Calculated properties

DFT-PBEsol gives YHfB4 (P6/mmm) (2 + 2 superlattice) a volume of 11 Å³ per atom.
PET-MAD-S 1.6 (machine-learned potential) predicts that W3Mo5 (P4mm) has a lowest optical phonon at the zone centre (negative if imaginary) of 66.89 cm⁻¹.